## Ga dangling bond (backed by two As and one O) with added H near the interface of Al2O3 on Ga-terminated GaAs(001), 0.7 Å inside GaAs from interface 1, the cation-terminated top GaAs (001) surface capped by Al2O3
DFT-r2SCAN results
remark: one site in one model; this method missed its lab check
Ga-H bond length (charge state 0): 1.573 Å
harmonic Ga-H stretch wavenumber (charge state 0): 1819 cm-1
anharmonic Ga-H stretch wavenumber (charge state 0): 1750 cm-1
harmonic Ga-D stretch wavenumber (charge state 0): 1296 cm-1
anharmonic Ga-D stretch wavenumber (charge state 0): 1260 cm-1